First-principles data

DFT (r2SCAN) run on Au2HfAl (space group #225), V_Au (q = 0) center, Au-rich finished: ΔEf = 0.76 eV
DFT (r2SCAN) run on NbNi4P16 (space group C2/c), neutral Nb vacancy, Nb-rich finished: ΔEf = 4.16 eV
DFT (r2SCAN) run on Sr3In5 (space group #63), V_In (q = 0) center, site 4c at 0 0.84 0.25, In-rich finished: ΔEf = 1.51 eV
DFT (r2SCAN) run on Co3GaC (space group Pm-3m), neutral Co vacancy, Co-rich finished: ΔEf = 0.97 eV
DFT (r2SCAN) run on lanthanum hafnium oxide pyrochlore, V_O (q = 0) center, site 48f at 0.42 0.12 0.12, O-rich finished: ΔEf = 6.88 eV
DFT (r2SCAN) run on TaMoN (space group #129), V_N (q = 0) center, N-rich finished: ΔEf = 3.36 eV
DFT (r2SCAN) run on Co2Ta9S6 (space group P-62m), neutral Co vacancy, Co-rich finished: ΔEf = 1.63 eV
DFT (r2SCAN) run on Zr3O (space group #155), V_O (q = 0) center, site 6c at 0 0 0.21, O-rich finished: ΔEf = 6.09 eV